r2SCAN predicts that SnW2O8 (space group P2/c) has a lattice contribution to the thermal conductivity along a at 300 K (Boltzmann transport, r2SCAN functional) of 10.21 W/(m·K), a lattice thermal cond. κ_latt ∥ b (T = 300 K, r2SCAN, Boltzmann eq.) of 7.73 W/(m·K), a lattice thermal conductivity along [001] at 300 K obtained by solving the BTE with r2SCAN force constants of 10.35 W/(m·K), a MFP below which phonons contribute 50% of κ_lat at 300 K (r²SCAN, BTE) of 96.9 nm, an isotope-pure κ_ph at T = 300 K, averaged over directions (BTE, r2SCAN) of 9.10 W/(m·K) and a four-phonon contribution to the total scattering rate of heat-carrying phonons at 300 K (BTE, r2SCAN) of 3.8 %.